Simulation summary

crystal, symmetry, case, method, remark, result, experiment
GeAsSe, -, sheet, DFT-PBE, -, E_vac − E_VBM 5.5 eV, -
Ag₃Pd, Pm-3m, -, EAM (force field), -, average volume per atom 16 Å3/atom, -
SrPbZrTiO6, Pmm2, -, B3LYP, doubtful: it includes the strain energy of another functional's geometry, enthalpy of mixing ΔH_mix from the P4mm end members Pb₂ZrTiO₆ and Sr₂ZrTiO₆ 3.302 meV atom⁻¹, -
Ga₂AlPAs₂, I-4m2, -, DFT-PBEsol, -, formation enthalpy -0.4 eV per atom, -
SnPbGe₂, Pmn2₁, "(1 0 0) face, 6.6 Å slab", r2SCAN+D3(BJ), doubtful: it includes the strain energy of another functional's geometry, surface energy per unit area 0.8 J m-2, -
pyrite-type palladium disulfide, -, -, PET-OMAD-S (machine-learned potential), -, formation enthalpy -0.3 eV per atom, "PdS2 (Pbca): formation enthalpy -19.4 kcal/mol, or -0.28 eV/atom (298 K)"
Cd2SeTe, P3m1, "(11-20) surface, 8.9 Å film", DFT-PBE, -, electron affinity χ 4.0 eV, -
AuAl, -, "film, in (001) orientation,, thickness of about 12 Å, with substitution of the outermost Al by Sn", DFT-PBEsol, -, DOS within ~0.2 eV of EF 0.376 states/eV per atom, -
Ge4SnSiN8, R3m, -, PET-OMat-S (machine-learned potential), -, Hill shear modulus 153.7 GPa; aggregate Young's modulus Y (VRH) 370.2 GPa; elastic stiffness constant C11 441.7 GPa; elastic stiffness constant C12 113.1 GPa; elastic stiffness constant C13 78.00 GPa; elastic stiffness constant C33 456.1 GPa, -
Bi₃SbTe₆, Cm, "2D sheet, 3 ML", rVV10, -, electron effective mass 0.08 m_0, -
ordered Ga₀.₅Al₀.₅As, P3m1, "neutral point defect V_As (site 1 of 6), 48 atoms/cell", DFT-PBE, "doubtful: the moment doesn't fit the electron count, so bands are partly filled on this k-mesh", total spin moment per cell 0.778 μB; largest atomic spin magnetic moment 0.042 μB, -
GeSiO4, Cmmm, "(010) surface, 12.4 Å film", DFT-r2SCAN, -, E_vac − E_VBM 8.2 eV, -
MgZnAl₄O₈, F-43m, "point defect N_O (next to 3 Al and 1 Mg), doped with 12.5% nitrogen", DFT-PBEsol, -, "lattice parameter a 8.150 Å; doped-site bond distance d_avg, averaged over the 4 nearest neighbours 1.955 Å; volumetric strain based on volume per atom 1.821 %", -
ordered Ga₀.₅Al₀.₅Sb, P-4m2, -, PBEsol+D3(BJ), -, calculated VBM–CBM gap 0.4 eV, -
PdTa2Se5, Cmcm, "sheet, 1 layer", PBE+D3(BJ), -, average nearest-neighbor distance 2.554 Å; geometric thickness (center to center of the outermost atoms) 4.854 Å; lattice parameter a 3.488 Å; length of lattice vector b 15.75 Å, -
shcherbinaite (vanadia), -, "point defect Sn_V, doped with 12.5% tin", WC, -, total spin moment per cell 1 μB; largest atomic spin magnetic moment 0.852 μB, -